Simulation summary

GaAl<sub>2</sub> (space group I4/mmm), +1.6% uniaxial strain parallel to [100] by DFT (PBEsol) (remark: doubtful: the k-mesh, or the interpolation on it, may be too coarse) -> lattice parameter c 11.64 Å, density ρ 4.082 g/cc, mean nearest-neighbour distance 2.836 Å, minimum distance from Ga to its nearest neighbors 2.852 Å, maximum first-shell bond length around gallium 2.972 Å, mean transverse strain ε<sub>trans</sub> -0.346 %